{"formula": "K2Ti(OH)6", "sg": "R-3", "xc": "r2SCAN+rVV10", "shear modulus [GPa]": 10.1, "Young's modulus [GPa]": 27.2, "Poisson ratio": 0.34, "density [g/cm³]": 2.28, "hydrostatic bulk modulus [GPa]": 26.8, "universal anisotropy index": 4.1}
{"formula": "LaY3S4", "sg": "Cmmm", "xc": "DFT-r2SCAN", "energy of formation [eV per atom]": -2.29}
{"formula": "RuRh2Pt6", "sg": "C2/m", "xc": "DFT-r2SCAN", "largest spin moment within a sphere [μB]": 1.14}
{"formula": "CdIrTeO6", "sg": "P-31c", "xc": "DFT-r2SCAN", "site moments (Ir) [μB]": 0.45}
{"formula": "YSc2Fe", "sg": "P4/mmm", "xc": "DFT-r2SCAN", "nearest neighbours (Sc–Fe) [Å]": 2.77, "nearest neighbours (Y–Y) [Å]": 3.28}
{"formula": "UOIBr2", "sg": "C2/m", "xc": "r2SCAN+rVV10", "electrons per atom (filled shells, I 5p)": 5.0, "band centre from the valence band top (filled shells, I 5p) [eV]": -1.26, "electrons per atom (filled shells, Br 4p)": 5.1, "band centre from the valence band top (filled shells, Br 4p) [eV]": -2.30}
{"formula": "Sr2Pd3Ag", "sg": "P6_3/mmc", "xc": "DFT-r2SCAN", "interband ε2 (3 eV)": 11, "interband ε2 (5 eV)": 4.1}
{"formula": "Cr5As", "sg": "C2/m", "xc": "DFT-r2SCAN", "nearest neighbours (Cr–Cr) [Å]": 2.63, "nearest neighbours (Cr–As) [Å]": 2.65}